ωB97M-V//ωB97X-D3(BJ) gives the Cl⁻ + AsCl⁺ ion-pair channel of gas-phase AsCl₂ under electron impact (remark: not checked against measurements) a reaction threshold energy from thermochemistry at 0 K of 8.46 eV.